Simulation summary

Within DFT-HSE06, La3Sn2Zn2 (#71) is found to have a calculated band gap of 0.00 eV. Within PBEsol+DMFT, Cu3O4Sr (#65) is found to have a calculated band gap of 0.00 eV.